Crystal & Symmetry & Method & Result \\
\hline
BaFe(PO$_{4}$)(OH) & P2$_{1}$2$_{1}$2$_{1}$ & r2SCAN+U & zz component of the H electric-field-gradient tensor in its principal axis system 4.20 ×10²¹ V/m²; quadrupole asymmetry parameter for hydrogen 0.07; magnitude of C$_{Q}$(H) 0.290 MHz; highest H NQR frequency 0.223 MHz; zz component of the P electric-field-gradient tensor in its principal axis system 1.01 ×10²¹ V/m²; quadrupole asymmetry parameter for phosphorus 0.29 \\
Y$_{2}$SnTe & P4/mmm & r2SCAN+rVV10 & zz component of the Sn electric-field-gradient tensor in its principal axis system -1.57 ×10²¹ V/m²; quadrupole asymmetry parameter for tin 0.00; zz component of the Te electric-field-gradient tensor in its principal axis system -5.09 ×10²¹ V/m²; quadrupole asymmetry parameter for tellurium 0.00 \\
Y$_{2}$Mg$_{5}$ & Ibam & r2SCAN & zz component of the Y electric-field-gradient tensor in its principal axis system 3.45 ×10²¹ V/m²; quadrupole asymmetry parameter for yttrium 0.40 \\
ordered ScTe$_{0.5}$Se$_{0.5}$ & R-3m & r2SCAN & zz component of the Se electric-field-gradient tensor in its principal axis system -2.60 ×10²¹ V/m²; quadrupole asymmetry parameter for selenium 0.00 \\
LaY$_{2}$Cu$_{4}$Ge$_{4}$ & Immm & r2SCAN & zz component of the Cu electric-field-gradient tensor in its principal axis system -1.41 ×10²¹ V/m²; quadrupole asymmetry parameter for copper 0.71; magnitude of C$_{Q}$(Cu) 7.48 MHz; highest Cu NQR frequency 4.04 MHz \\
Sr2Pt4Zn3Ga & P-4m2 & r2SCAN & zz component of the Sr electric-field-gradient tensor in its principal axis system -0.83 ×10²¹ V/m²; quadrupole asymmetry parameter for strontium 0.24; magnitude of C$_{Q}$(Sr) 6.15 MHz; highest Sr NQR frequency 1.02 MHz; zz component of the Ga electric-field-gradient tensor in its principal axis system 0.22 ×10²¹ V/m²; quadrupole asymmetry parameter for gallium 0.00 \\
La$_{3}$ZnSn$_{2}$ & Pnma & r2SCAN & zz component of the Zn electric-field-gradient tensor in its principal axis system -0.89 ×10²¹ V/m²; quadrupole asymmetry parameter for zinc 0.42; magnitude of C$_{Q}$(Zn) 2.63 MHz; highest Zn NQR frequency 0.764 MHz \\
MgRuNbO$_{6}$ & P4$_{2}$nm & r2SCAN & zz component of the Mg electric-field-gradient tensor in its principal axis system 0.39 ×10²¹ V/m²; quadrupole asymmetry parameter for magnesium 0.75; magnitude of C$_{Q}$(Mg) 1.89 MHz; highest Mg NQR frequency 0.521 MHz; zz component of the Ru electric-field-gradient tensor in its principal axis system 1.53 ×10²¹ V/m²; quadrupole asymmetry parameter for ruthenium 0.76 \\
ScNi$_{3}$Ge$_{2}$ & P6/mmm & r2SCAN & zz component of the Sc electric-field-gradient tensor in its principal axis system 0.39 ×10²¹ V/m²; quadrupole asymmetry parameter for scandium 0.00; magnitude of C$_{Q}$(Sc) 2.09 MHz; highest Sc NQR frequency 0.447 MHz; zz component of the Ni electric-field-gradient tensor in its principal axis system -1.60 ×10²¹ V/m²; quadrupole asymmetry parameter for nickel 0.22 \\
TlBiSe$_{2}$ (thallium bismuth diselenide) & R-3m & r2SCAN+rVV10 & zz component of the Tl electric-field-gradient tensor in its principal axis system -5.82 ×10²¹ V/m²; quadrupole asymmetry parameter for thallium 0.00; zz component of the Bi electric-field-gradient tensor in its principal axis system 0.112 ×10²¹ V/m²; quadrupole asymmetry parameter for bismuth 0.00; magnitude of C$_{Q}$(Bi) 1.15 MHz; highest Bi NQR frequency 0.191 MHz \\
C$_{10}$H$_{6}$N$_{2}$S$_{2}$ & C2/c & r2SCAN+rVV10 & zz component of the N electric-field-gradient tensor in its principal axis system -9.81 ×10²¹ V/m²; quadrupole asymmetry parameter for nitrogen 0.34; magnitude of C$_{Q}$(N) 4.85 MHz; highest N NQR frequency 4.05 MHz; zz component of the S electric-field-gradient tensor in its principal axis system -28.3 ×10²¹ V/m²; quadrupole asymmetry parameter for sulfur 0.62 \\
scheelite-type lanthanum orthoarsenate & - & r2SCAN & zz component of the La electric-field-gradient tensor in its principal axis system -4.23 ×10²¹ V/m²; quadrupole asymmetry parameter for lanthanum 0.00; magnitude of C$_{Q}$(La) 21.1 MHz; highest La NQR frequency 4.51 MHz; zz component of the As electric-field-gradient tensor in its principal axis system 3.05 ×10²¹ V/m²; quadrupole asymmetry parameter for arsenic 0.00 \\
Ni$_{3}$Ga & Pm-3m & r2SCAN & zz component of the Ni electric-field-gradient tensor in its principal axis system -1.82 ×10²¹ V/m²; quadrupole asymmetry parameter for nickel 0.00; magnitude of C$_{Q}$(Ni) 7.15 MHz; highest Ni NQR frequency 3.57 MHz; zz component of the Ga electric-field-gradient tensor in its principal axis system 0.00 ×10²¹ V/m² \\
LaRh$_{2}$As$_{2}$ & C2/m & r2SCAN & zz component of the As electric-field-gradient tensor in its principal axis system 14.8 ×10²¹ V/m²; quadrupole asymmetry parameter for arsenic 0.23; magnitude of C$_{Q}$(As) 112 MHz; highest As NQR frequency 56.3 MHz \\
Ag$_{2}$SnTe$_{2}$S & Cmc2$_{1}$ & r2SCAN+rVV10 & zz component of the Ag electric-field-gradient tensor in its principal axis system 3.00 ×10²¹ V/m²; quadrupole asymmetry parameter for silver 0.35; zz component of the Sn electric-field-gradient tensor in its principal axis system -14.5 ×10²¹ V/m²; quadrupole asymmetry parameter for tin 0.46; zz component of the Te electric-field-gradient tensor in its principal axis system 50.1 ×10²¹ V/m²; quadrupole asymmetry parameter for tellurium 0.02 \\
Ca$_{2}$Pd$_{6}$B & P4/mmm & r2SCAN & zz component of the Ca electric-field-gradient tensor in its principal axis system 0.12 ×10²¹ V/m²; quadrupole asymmetry parameter for calcium 0.00; magnitude of C$_{Q}$(Ca) 0.120 MHz; highest Ca NQR frequency 0.026 MHz; zz component of the B electric-field-gradient tensor in its principal axis system -0.29 ×10²¹ V/m²; quadrupole asymmetry parameter for boron 0.00 \\
Ac$_{3}$AgSiS$_{7}$ & P6$_{3}$ & r2SCAN & zz component of the Ag electric-field-gradient tensor in its principal axis system 16.2 ×10²¹ V/m²; quadrupole asymmetry parameter for silver 0.00; zz component of the Ac electric-field-gradient tensor in its principal axis system 17.2 ×10²¹ V/m²; quadrupole asymmetry parameter for actinium 0.95; zz component of the Si electric-field-gradient tensor in its principal axis system -0.92 ×10²¹ V/m²; quadrupole asymmetry parameter for silicon 0.00 \\
TaNbMoRh & P4mm & r2SCAN & zz component of the Rh electric-field-gradient tensor in its principal axis system -8.12 ×10²¹ V/m²; quadrupole asymmetry parameter for rhodium 0.00 \\
Y$_{3}$Mg$_{3}$PdCu$_{2}$ & P-62m & r2SCAN & zz component of the Y electric-field-gradient tensor in its principal axis system -1.49 ×10²¹ V/m²; quadrupole asymmetry parameter for yttrium 0.62; zz component of the Mg electric-field-gradient tensor in its principal axis system 0.50 ×10²¹ V/m²; quadrupole asymmetry parameter for magnesium 0.67; magnitude of C$_{Q}$(Mg) 2.42 MHz; highest Mg NQR frequency 0.676 MHz \\
ordered Mg$_{0.5}$Hg$_{0.5}$S & P3m1 & r2SCAN & zz component of the Mg electric-field-gradient tensor in its principal axis system 0.24 ×10²¹ V/m²; quadrupole asymmetry parameter for magnesium 0.00; magnitude of C$_{Q}$(Mg) 1.17 MHz; highest Mg NQR frequency 0.350 MHz \\
Sr$_{2}$PdAgN & P4/mmm & r2SCAN & zz component of the Sr electric-field-gradient tensor in its principal axis system -13.6 ×10²¹ V/m²; quadrupole asymmetry parameter for strontium 0.13; magnitude of C$_{Q}$(Sr) 101 MHz; highest Sr NQR frequency 16.7 MHz; zz component of the Ag electric-field-gradient tensor in its principal axis system -4.17 ×10²¹ V/m²; quadrupole asymmetry parameter for silver 0.00 \\
Sr$_{2}$MgAg$_{2}$ & P4/mbm & r2SCAN & zz component of the Sr electric-field-gradient tensor in its principal axis system -2.09 ×10²¹ V/m²; quadrupole asymmetry parameter for strontium 0.80; magnitude of C$_{Q}$(Sr) 15.4 MHz; highest Sr NQR frequency 2.43 MHz; zz component of the Mg electric-field-gradient tensor in its principal axis system 0.72 ×10²¹ V/m²; quadrupole asymmetry parameter for magnesium 0.00 \\
UCuPO & P4/nmm & r2SCAN & zz component of the O electric-field-gradient tensor in its principal axis system 0.40 ×10²¹ V/m²; quadrupole asymmetry parameter for oxygen 0.00; magnitude of C$_{Q}$(O) 0.248 MHz; highest O NQR frequency 0.074 MHz \\
scheelite-type yttrium vanadate & - & r2SCAN & zz component of the O electric-field-gradient tensor in its principal axis system 3.09 ×10²¹ V/m²; quadrupole asymmetry parameter for oxygen 0.58; magnitude of C$_{Q}$(O) 1.92 MHz; highest O NQR frequency 0.543 MHz \\